Calculated properties

## Ge$_{5}$SeS$_{4}$ in No. 160
HSE06 results
calculated bandgap energy: 0.48 eV

## SrCu$_{10}$O$_{6}$ in No. 14
r2SCAN+U results
calculated bandgap energy: 1.29 eV